| Compound | System | Functional | Remark | Charge state stable throughout the band gap of Si0.75Ge0.25 [e] |
|---|---|---|---|---|
| a Si dangling bond (backed by three Si) with added O near the interface of SiO2 on Si0.75Ge0.25(001) strained to Si | 0.8 Å into the Si0.75Ge0.25 from interface 2 | r2SCAN | one site in one model; shallow levels aren't counted; a lower structure may be missing; the passivant also bonds to other atoms | -1 |
| near-interface O vacancy in HfO2/SiO2/strained Si0.75Ge0.25(001) (in-plane lattice constant of Si) | 1.3 Å inside the amorphous SiO2 layer, measured from interface 1 with the upper (001) face of Si0.75Ge0.25 | r2SCAN | one site in one model; shallow levels aren't counted | 0.00 |